Task: estimate the HSE06 on r²SCAN geometries result for an O atom (bonded to 2 In and 2 Zn; 2.54 Å from the defect) at an O vacancy (charge +2; the missing O was bonded to 1 In, 1 Ga and 1 Zn; nearest metals In at 2.2 Å, Zn at 2.7 Å, Ga at 2.8 Å, Zn at 3.0 Å and Zn at 3.2 Å) in low-density a-InGaZnO4 (ρ = 5.24 g/cm³) (remark: such values missed their lab check; a learned potential made the glass).
Answer: quadrupole coupling C_Q of ¹⁷O -3.01 MHz